With r²SCAN, we obtain for Eu2BiVO6 (Cmc21) an E_f of -2.68 eV/atom.